Q: What does r2SCAN give for Na3Cr2NpSe6 in C2/m?
A: The magnitude of the Cr spin magnetic moment with spin-orbit coupling is 3.11 μB, the magnitude of the Np spin magnetic moment with spin-orbit coupling is 3.42 μB and the total ms (with SOC) is 9.87 μB per formula unit.